DFT results

Calculations on [Ge(H3SiO4)(H2O)2]⁺ dissolved in water (trigonal pyramidal, singlet, ligand bound by 1 O, protonated at O ×3; ligand, in any protonation state: silicate) with B3LYP-D4/C-PCM with 12 explicit outer waters (remark: a structure keeps a stray imaginary mode) yield an average Ge–O bond distance to the ligand of 1.845 Å, an average Ge–O_w bond distance of 2.063 Å, a hydrogen-bond number N_HB (donor: solute, acceptor: outer waters) of 6 and a number of solute–outer water hydrogen bonds with the solute as acceptor of 3.